Crystal & Symmetry & Case & Functional & Remark & Surface energy σ [J m⁻²] & expt. \\
\hline
MnFe$_{2}$Ni(110) slab & P4mm, tetragonal & 3.4 Å thick layer & MEAM (force field) & - & 2.02 & - \\
Ba$_{2}$MgH$_{6}$(111) slab & Fm$\bar{3}$m, cubic & 9.2 Å thick layer & DFT-PBEsol & - & 0.31 & - \\
Pt$_{2}$Ag$_{3}$(101) slab & I4/mmm, tetragonal & 11.0 Å thick layer & HSE12 & doubtful: it includes the strain energy of another functional's geometry & 1.14 & - \\
body-centered cubic tantalum(001) slab & - & 11.5 Å thick layer & HSEsol & doubtful: it includes the strain energy of another functional's geometry & 2.78 & Ta (bcc, Im-3m): mean surface energy = 2.8 J/m² \\